Simulation summary

r2SCAN meta-GGA run on tetragonal TaMgCN (P4/mmm) finished: E_form = -0.78 eV atom⁻¹
r2SCAN+rVV10 run on cubic Mn₂Sr₂OF₆ (Fd3̄m) finished: total magnetic moment per atom = 0.00 Bohr magnetons per atom
r2SCANh run on tetragonal TcW₇AgBa₂₃O₄₈ (I4mm) finished: mean atomic volume = 16.9 Å^3/atom
HSE06 hybrid DFT run on cubic W₃K₂S₄ (Pm3̄m) finished: calculated band gap Eg = 0.00 eV
r2SCAN+rVV10 run on rhombohedral InPt₂Li₂ (R3̄m) finished: E_form = -0.56 eV atom⁻¹
r2SCAN meta-GGA run on tetragonal Al₂Zn₅Cd₂Ni₈ (I4/mmm) finished: mean atomic volume = 12.5 Å^3/atom
r2SCAN+U run on triclinic Fe₂MgO₃ (P1̄) finished: mean atomic volume = 10.0 Å^3/atom
HSEsol run on orthorhombic SnHg₄Mg₁₁Te₁₆ (C222), spin-unpolarized finished: mass per unit volume = 4.94 g/cm3
r2SCAN meta-GGA run on rhombohedral GaCo₈Li₇C₃₂O₃₂ (R3m) finished: E_form = -0.80 eV atom⁻¹
r2SCAN meta-GGA run on orthorhombic Zr₆Ge₂Si₉P (Cmcm) finished: mass per unit volume = 5.27 g/cm3, energy relative to the most stable decomposition products = 35 meV atom⁻¹, cohesive energy Ec = 5.54 eV atom⁻¹, total DOS at the Fermi energy = 0.18 per eV per atom
r2SCAN meta-GGA run on tetragonal PbNbTa (P4/nmm) finished: shear modulus = 26.6 GPa, elastic modulus = 71.1 GPa
HSEsol run on triclinic Zn₃₀OTe₂₄S₅ (P1) finished: mass per unit volume = 5.61 g/cm3